Simulation summary

Al_5 cluster on bare TiSi2(001) with the C54 (Strukturbericht) structure, lowest-energy structure found, unreacted with the surface by RPBE (remark: the same calculation in r2SCAN+rVV10 missed its lab check; the thin slab distorts; the surface is metastable, as it has a lower form) → E/atom above the bulk metal 0.00 eV, Eb = (E_slab + n E_atom − E_cluster/slab)/n 3.16 eV, dissociation energy into adsorbed 3-atom and 2-atom clusters 0.26 eV
GaN, magnesium-vacancy pair (Mg_Ga–Va_N), total magnetic moment 1 μB for q = +1 and 0 μB for q = 0 by r2SCAN meta-GGA (remark: one charge is never the lowest (negative U); this method missed its lab check) → (+1/0) defect level above the top of the valence band 0.25 eV, (+1/0) defect level below the bottom of the conduction band 2.12 eV
amorphous InGaZnO_x (In/Ga/Zn molar ratio 2/1/3), O atom (bonded to 1 In, 1 Ga and 1 Zn; 3.61 Å from the defect) at interstitial H (charge +1; as a hydroxyl; nearest metals Ga at 2.4 Å, In at 2.5 Å, Zn at 2.6 Å, Zn at 2.7 Å and In at 3.2 Å) by r2SCAN meta-GGA (remark: such values missed their lab check; a learned potential made the glass; includes a lasting rearrangement of the glass) → nuclear quadrupole coupling constant C_Q of ¹⁷O 4.82 MHz, ηQ 0.48
monoclinic ZrO2, chlorine-yttrium pair (Cl_O–Y_Zr), charge -1, spin 1/2, on the O site with 3 Zr at a mean 2.09 Å, about C1 symmetry, nucleus: Zr with 7 O at 2.00 to 2.34 Å, 3.29 Å from the atom with the most spin by PBEsol on HSE06 geometries (remark: hardly checked against measurements for such a metal; much of the isotropic part may be the PAW potential's error; the isotropic part is numerically unsure by about 3 MHz; the orbital term is left out, and may be large; the isotropic part lacks core polarization) → ⁹¹Zr isotropic hyperfine coupling constant 3.63 MHz
aqueous conversion of [Ce(C5H7O2)2(H2O)4]⁺ (square antiprismatic, doublet, ligand bound by 4 carbonyl O) to [Ce(C5H7O2)2(H2O)5]⁺ (capped square antiprismatic, doublet, ligand bound by 4 carbonyl O), balanced by liquid water; ligand, in any protonation state: acetylacetonate by PBE0-D3(BJ)/SMD//B3LYP-D4 with no outer waters (remark: not checked against measurements) → standard-state Gibbs free energy change (25 °C) 7.6 kJ/mol
antipolar o-ZrO2 (Pbca) with 3.12% of cation sites occupied by Ba and 6.25% by Ta, unstressed, disorder represented by a single Zr29Ta2BaO64 quasirandom cell by r2SCAN meta-GGA (remark: not checked against measurements) → relative energy (polar Pca2_1 phase = 0) -10.7 meV per formula unit
unmodified RuAl (110) surface, ordered monolayer of the thiol C11H22S (R-SH → RS* + ½ H2, R = undec-10-enyl), 3.99 molecules/nm², 1 per cell by rev-vdW-DF2 (remark: r2SCAN+rVV10's magnetism here may be an artefact) → number of gauche defects in the chains 0 per cell, number of adsorbate–surface bonds averaged over the molecules 2 per molecule, average adsorbate–substrate bond length d(S–Ru) 2.34 Å
hydroxylated bixbyite In2O3(111), with 3.4 bridging OH per nm², reaction O-H* + Hf(NEtMe)4 → O-Hf(NEtMe)3* + HNEtMe (first ligand exchange), 1.78 nm² cell by HSE06-D3(BJ)//r²SCAN+rVV10 (remark: r2SCAN+rVV10 missed its lab check on barriers; a barrierless path may exist; the path ends above the lowest product, and the step's own rise may be far lower) → overall energy barrier including desorption (largest rise from any state to a later one) 1.15 eV
individual platinum atom adsorbed on Si(111) whose outermost atoms are each terminated by one chlorine atom by HSE06+D3(BJ)//r²SCAN+rVV10 (remark: the same calculation in r2SCAN+rVV10 missed its lab check on metal adatoms; the adatom is metastable, as it's lower once it enters or rearranges the surface; it lies within the top layers, so is no ordinary adatom) → adatom adsorption energy E_ads (gas-phase atom as zero, negative if bound) -4.649 eV
silver interstitial in amorphous ZrSiO4, net charge -1, mean of per-cell minimum-energy sites by r2SCAN meta-GGA (remark: a learned potential made the glass) → net atomic charge of Ag from Bader analysis -0.04 e, total spin magnetic moment 0.0 Bohr magnetons
polar orthorhombic (Pca21) ZrO2 with uncompensated vacancies on 3.12% of the O sites, (111) film at +2% biaxial strain, Zr32O62 cell, uniform polarization reversal with the polar and spacer layers swapping roles by r²SCAN+rVV10 (remark: this method missed its lab check; real films switch at far lower fields) → intrinsic coercive field from max. dE/dP along the path, forward switching 8.4 MV/cm, Ec (intrinsic, max. path slope, backward) 4.4 MV/cm
InN (P63mc) with O on 1.39% of the N sites (4.5×10²⁰ cm⁻³), periodic array of neutral dopants, at the undoped r2SCAN lattice, no spin-orbit coupling by LAK on r²SCAN geometries (remark: the same calculation in HSE06 missed its lab check) → calculated Eg(doped) − Eg(undoped), taken between host-like band edges -0.031 eV
arsenic vacancy (V_As) close to the interface of gallium-terminated GaAs(001) with Al2O3, IF 1, upper cation-terminated (001) GaAs face against Al2O3, depth 1.7 Å in GaAs, NN: 4 Ga by HISS (remark: one site in one model; the defect moves or rebonds away from this site; includes a wider rearrangement of the stack; a lower state of another sort isn't counted; not converged with the cell's size; the same calculation in HSE06 missed its lab check) → Fermi level position above the GaAs VBM where the stable charge state changes between +1 and -1 1.12 eV
diamond(100)-(2×1), with one H on each dimer atom, band of the C-H stretch of CH bonded to three C (16 modes per cell), lateral cell size 1.0 nm² by DFT (PBEsol) (remark: not checked against measurements) → integrated IR absorption intensity per cell, polarised along the surface normal 130 km/mol
β-Ga2O3 (#12), calcium-magnesium pair (Ca_Ga–Mg_Ga), lowest-energy structure taken separately for each charge by HSE06 hybrid DFT (remark: not checked against measurements) → P_min (q = 0), lowest principal value of the elastic dipole tensor Pij (P > 0 for expansion) 6.4 eV, intermediate eigenvalue of the elastic dipole tensor in charge state 0 (positive for lattice expansion) 21.3 eV, P1 in the 0 charge state (elastic dipole principal values ordered P1 ≥ P2 ≥ P3, positive for dilatation of the crystal) 25.2 eV
an O vacancy with added S near the interface of amorphous HfO2 on amorphous In2O3, 6.5 Å into the amorphous In2O3 from interface 1 by TASK (remark: one site in one model; shallow levels aren't counted) → most stable defect charge state with the Fermi energy at the amorphous In2O3 valence-band edge 2 e, equilibrium charge state at EF = EC in a-In2O3 0.00 e